Calculated properties

Task: estimate the DFT (PBEsol) result for the (001) surface of TiO2 (Pnma) (13.5 Å film).
Answer: mean nearest-neighbour distance 1.832 angstrom, film thickness (nucleus to nucleus) 12.26 angstrom and minimum distance between any two atoms 1.773 angstrom

Task: estimate the HSE06@PBE result for N substituting for O (site 4 of 4) in PbGe2SiO8 (C2) (12.5% N).
Answer: calculated gap between the highest occupied and lowest unoccupied levels 2.737 eV, cell spin magnetic moment 1 μB and largest local magnetic moment (spin contribution) 0.334 μB